Within r2SCAN meta-GGA, ScSi on Si(111), with segregated Pt is found to have an interfacial energy per unit area (γ_int) of 0.35 J/m2. Within HSE06+SOC, the In₀.₄₃₇₅Ga₀.₅₆₂₅As₀.₃₁₂₅P₀.₆₈₇₅/InP heterojunction grown on InP(001) is found to have a conduction band lineup (InP measured from In₀.₄₃₇₅Ga₀.₅₆₂₅As₀.₃₁₂₅P₀.₆₈₇₅) of -0.049 eV, a valence band lineup (In₀.₄₃₇₅Ga₀.₅₆₂₅As₀.₃₁₂₅P₀.₆₈₇₅ measured from InP) of 0.326 eV, a calculated band gap Eg of In₀.₄₃₇₅Ga₀.₅₆₂₅As₀.₃₁₂₅P₀.₆₈₇₅ of 1.107 eV and a calculated band gap Eg of InP of 1.384 eV. Within HSE06 with r2SCAN's spin-orbit shift, the 2D heterostructure PtS₂/ZrS₂ is found to have a calculated band gap Eg of ZrS₂ of 1.981 eV and a calculated band gap Eg of PtS₂ of 2.621 eV. RuAl(110) on Ti-ended TiB2(0001) (aluminium diboride structure) was studied in r2SCAN+rVV10, where its interface separation energy equals 5.30 J/m2, its adhesion work (no more than twice the surface energy of the metal) equals 5.30 J/m2, its Young–Dupré contact angle equals 16 deg and its interfacial separation equals 2.26 angstrom. the AlAsP (37.5% P)/In₀.₁₈₇₅Al₀.₆₈₇₅Ga₀.₁₂₅P heterojunction grown on GaP(001) was studied in HSE06+SOC, where its conduction band lineup (In₀.₁₈₇₅Al₀.₆₈₇₅Ga₀.₁₂₅P measured from AlAs₀.₆₂₅P₀.₃₇₅) equals 0.082 eV, its valence band lineup (AlAs₀.₆₂₅P₀.₃₇₅ measured from In₀.₁₈₇₅Al₀.₆₈₇₅Ga₀.₁₂₅P) equals 0.223 eV, its calculated band gap Eg of AlAs₀.₆₂₅P₀.₃₇₅ equals 1.774 eV and its calculated band gap Eg of In₀.₁₈₇₅Al₀.₆₈₇₅Ga₀.₁₂₅P equals 2.079 eV. Within r2SCAN+rVV10, a γ-AgI(110)/zircon-type HfSiO₄(101) stack is found to have a work of separation per unit area of 0.60 J/m2, a closest atomic contact across the interface of 2.34 angstrom and an interface dipole of 0.75 eV. PdCu3 on O-terminated diamond(110) was studied in r2SCAN with HSE06 band edges (remark: this method failed its lab check), where its electron barrier height equals 3.18 eV and its hole barrier height equals 2.12 eV. Within r2SCAN+rVV10 with HSE06 band edges, Pm-3m YB6(111) on P4/nmm NdOBr(001) (remark: this method failed a lab check: a barrier's change between two metals on one substrate; 4f levels left out) is found to have an electron barrier height of 1.77 eV and a hole barrier height of 3.73 eV. the pyrochlore La₂Zr₂O₇(110)/tetragonal CuAlSe₂(110) heterointerface was studied in r2SCAN+rVV10 with HSE06 band edges, where its valence band lineup (La₂Zr₂O₇ measured from CuAlSe₂) equals -2.23 eV and its conduction band lineup (La₂Zr₂O₇ measured from CuAlSe₂) equals 1.01 eV. Within r2SCAN+rVV10 with HSE06 band edges, F-43m InAs(110) on Pnma BeAl2O4(010) is found to have a valence band lineup (InAs measured from BeAl₂O₄) of 3.71 eV and a conduction band lineup (InAs measured from BeAl₂O₄) of -4.40 eV. largely disordered PtZr on amorphous HfO2 with 4.5 O/nm² between them was studied in r2SCAN meta-GGA (remark: a learned potential made the glass), where its separated-electrode WF equals 3.921 eV. Within r2SCAN meta-GGA, a Si₃N₄/InAlAs₂ stack (remark: a learned potential made the glass; this method failed its lab check) is found to have a density of the insulating layer of 2.773 g/cm³ and an optical permittivity of the dielectric of 3.871.